{"compound": "H₂HgSiO₄", "space_group": "Pmc2₁, No. 26", "method": "r²SCAN", "remark": "doubtful", "calculated smallest direct gap [eV]": 1.147}